Crystal	System	Theory	Remark	Log10 of the backward rate constant in s⁻¹ (300 °C, per site at unit coverages)
CH₃CH₂I* → CH₂CH₂I* + H* on Rh(111) with 1.3 hfac ligands per nm² preadsorbed	1.57 nm² cell, hfac: hexafluoroacetylacetonate	harmonic transition-state theory on rev-vdW-DF2	this method missed its lab check on clean surfaces' barriers; an adsorbed state may be short-lived; further bonds break past the saddle	8.5